Calculated properties

- excess fluorine atom in a-Ir₄₅Ta₅₅, ensemble average over cells: r2SCAN on a learned potential's geometries (remark: the search's rougher settings may have chosen the wrong site or path; an unconverged hop may be higher; a learned potential made the glass) ⟨a⟩ along the easiest percolating path 1.5 Å